First-principles data

We ran HSE06 on orthorhombic Ba2Fe3O6(O2) in I222, #23 and found that its net magnetic moment μ is 0.00 μB per atom. We ran r2SCAN+rVV10 on MoMnRh6 in P-6m2 and found that its net magnetic moment μ is 0.00 μB per atom. We ran r2SCAN on orthorhombic titanium zinc silicide (Ti2Zn3Si) in Fmmm, #69 (remark: the magnetic order is undecided) and found that its net magnetic moment μ is 0.00 μB per atom. When tetragonal Fe3PdAl4 intermetallic in I4/mmm, #139 is calculated with r2SCAN (remark: the magnetic order is undecided), the net magnetic moment μ is 0.30 μB per atom.